First-principles data

compound	symmetry	method	saturation magnetisation μ_0M_s [T]	DOS spin polarization at E$_F$ [%]
Mn$_4$Co$_8$Ge$_3$Si	R$\bar{3}$m, rhombohedral	r2SCAN meta-GGA	1.29	89
KCdZnF$_6$	P312, trigonal	r2SCAN meta-GGA	0.078	-100